compound	symmetry	system	theory	remark	result
TiMn2O6	P-31m	-	HSE	not the ground state; doubtful	hole effective mass mh* harmonically averaged over directions 0.751 m₀
Sn2TiSe4Te2	C2/m	at 1.5 GPa	r2SCAN+D3(BJ)	-	average volume per atom 25.6 Å³ per atom
LaZnAl	C2/m	on the lattice of LaNiAl	MS-PBEl	doubtful: a control may not isolate what it is meant to, or may not be quite as described	D(E) averaged from about 0.2 eV below to about 0.2 eV above EF 0.385 states/eV per atom
ordered Mg0.25Cd0.75S0.75Se0.25	P3m1	-	GGA-PBEsol	-	calculated minimum direct band gap 0.999 eV
CdZn3O4	P-4m2	-1% uniaxial strain along [001]	HSE	-	average volume per atom 12.9 Å³ per atom
V2WSi2	P4/mbm	-	optB86b-vdW	doubtful: the average over energy may be far from the value at the Fermi level itself, and can even change the other way	D(E) averaged from about 0.2 eV below to about 0.2 eV above EF 0.825 states/eV per atom
CuInBi	P63mc	-	GGA-PBEsol	-	D(E) averaged from about 0.2 eV below to about 0.2 eV above EF 0.460 states/eV per atom
CsCu3Se2	P-3m1	-	PET-MAD-S 1.6+D3(BJ) (machine-learned potential)	-	lowest ω_opt(Γ) (< 0 if imaginary) 43.22 1/cm